## RbSc3Zr2N6 (P-3m1, No. 164)
DFT-r2SCAN results
relative area of the most exposed facet family in the Wulff construction: 51 %
Wulff shape elongation: 1
sphericity of the Wulff shape: 0.75
formation energy at a particle size of 5 nm: -1.701 eV/atom

## KMo2O4 (C2/c, No. 15), face: (1 1 -2)
DFT-r2SCAN results
relative area of the most exposed facet family in the Wulff construction: 53 %
sphericity of the Wulff shape: 0.76